At the r²SCAN level, hexagonal Ca2PdZn2P3 (space group P6_3/mmc) shows an atomic volume of 19.4 Å³/atom. At the r2SCAN+rVV10 level, monoclinic Rb3KAg2P2 (space group Pm) shows an atomic volume of 29.7 Å³/atom. According to r²SCAN, orthorhombic TiCu6Zn5 (space group Cmmm) has an atomic volume of 12.7 Å³/atom. According to r²SCAN, orthorhombic NiGa3 (space group Pnma) has an atomic volume of 14.7 Å³/atom. At the r²SCAN level, tetragonal Ti4MoBi2 (space group I4/mcm) shows an atomic volume of 20.9 Å³/atom. According to r²SCAN, Ca2Pd2Ga3 (space group C2/m) has an atomic volume of 20.0 Å³/atom. According to r²SCAN, tetragonal Ni5AlP (space group P4/mmm) has an atomic volume of 11.2 Å³/atom. According to r²SCAN, tetragonal PdPt9Sn2 (space group P4/mmm) has an atomic volume of 15.9 Å³/atom.